Simulation summary

clean MgO(100), one impact of a neutral 25 eV Ar atom, incident along the normal, aimed at a point 0.1 Å from the highest Mg atom, on a line that passes 0.10 Å from Mg at the top and 0.09 Å from O 2.1 Å below the top, slab at 0 K by r²SCAN molecular dynamics (remark: not checked against measurements; the total energy wasn't well conserved; one trajectory, not a mean) → kinetic energy E_k of Ar after scattering from the surface 3.67 eV, scattered Ar energy normalized to its incident energy 14.7 %
rearranged form of bare β-Si3N4(0001), one impact of a neutral 50 eV Ar atom, incident along the normal, aimed at a point 0.1 Å from the middle of the widest gap between the top atoms, on a line that passes 0.24 Å from N 1.7 Å below the top and 1.54 Å from Si 1.9 Å below the top, slab at 0 K by r²SCAN molecular dynamics (remark: not checked against measurements; the slab is thin for this impact; one trajectory, not a mean) → kinetic energy E_k of Ar after scattering from the surface 4.34 eV, scattered Ar energy normalized to its incident energy 8.7 %, exit angle of the scattered Ar from the surface normal 14 °, θ_scat of reflected Ar (measured from the incident direction) 166 °
free monolayer of h-BN, one impact of a neutral 25 eV Ar atom, incident along the normal, on a line that passes 0.71 Å from B at the top and 0.73 Å from N at the top, slab at 0 K by r²SCAN molecular dynamics (remark: not checked against measurements; one trajectory, not a mean) → kinetic energy E_k of Ar after scattering from the surface 1.08 eV, scattered Ar energy normalized to its incident energy 4.3 %, exit angle of the scattered Ar from the surface normal 20 °, θ_scat of reflected Ar (measured from the incident direction) 160 °
clean Si0.5Ge0.5(100) p(2x2) slab with tilted dimers, one impact of a neutral 35 eV Ar atom, 0° incidence, targeted 0.1 Å from the center of the widest gap between the uppermost atoms, passing 0.51 Å from Ge at −2.9 Å and 1.52 Å from Ge at −4.3 Å relative to the top, 0 K slab by r²SCAN molecular dynamics (remark: not checked against measurements; one trajectory, not a mean) → kinetic energy E_k of Ar after scattering from the surface 8.05 eV, scattered Ar energy normalized to its incident energy 23.0 %, exit angle of the scattered Ar from the surface normal 17 °, θ_scat of reflected Ar (measured from the incident direction) 163 °